First-principles data

When Nb2AsP in #8 is calculated with r²SCAN, the average nearest-neighbor distance around Nb (CN = 6) is 2.585 Å.
When WNbC2 in #25 (SL with (m, n) = (1, 1)) is calculated with r²SCAN, the average nearest-neighbor distance around Nb (CN = 6) is 2.264 Å.